Compound, Space group, Case, Functional, Remark, Result
In3Ga3SeTe5, "Cm, #8", -, r2SCAN+D4, -, calculated band gap 1.1 eV
hafnium niobium carbide (HfNb5C4), "C2/m, #12", "(100) surface, 6.6 Å thick", r2SCAN+SOC, doubtful, density of states within about 0.2 eV of the Fermi level 0.853 states/eV per atom
1T-PdTe2, -, "In(Pd) defect, substituted fraction x = 1/9", r²SCAN, -, substitution energy 0.8 eV
potassium lithium lutetium antimonide (KLi2LuSb2), "P-3m1, #164", "Sr(Lu) defect, substituted fraction x = 1/4", r2SCAN+rVV10, -, calculated widest gap near the Fermi level 0.958 eV; calculated gap between filled and empty levels 0.000 eV
indium selenide (In2Se), "P-3m1, #164", "(10-11) surface, 8.9 Å thick", HSE06, -, density of states within about 0.2 eV of the Fermi level 0.273 states/eV per atom
perovskite LaLuO3, -, "Hf(La) defect, substituted fraction x = 1/8", OFR2, doubtful: it includes the strain energy of another functional's geometry, substitution energy 3.0 eV
titanium nickel phosphide (Ti2NiP), "P21/m, #11", -, MACE-MPA-0 (machine-learned potential), -, shear modulus (Hill average) 67.11 GPa; Young's modulus (Hill average) 175.9 GPa; Poisson's ratio (Hill average) 0.311; longitudinal speed of sound in a polycrystal 6.618 km/s; transverse speed of sound in a polycrystal 3.468 km/s; elastic Debye temperature 481.6 K
Sn2Ge5C, Pm, "neutral Sn interstitial, 32-atom cell, from the pure elements", r²SCAN, -, defect formation energy 2.6 eV
In3N2P, "Cc, #9", "O(i) (q = 0) defect, 36-atom host supercell", r²SCAN, -, largest shift of a host atom 0.395 Å
PdZn8 intermetallic, "I4/mmm, #139", "(110) surface, 11.5 Å thick", r²SCAN, -, surface energy 1.2 J/m2
PdGeS, "Pca21, #29", "S(Pd) (q = 0) defect, 24 atoms per supercell, pure elements as reference", PBEsol, -, defect formation energy 1.3 eV
La2Au3Cu intermetallic, "Pmm2, #25", "Ni(Au) defect (next to 3 Au), substituted fraction x = 1/12", HSE06, -, substitution energy 1.0 eV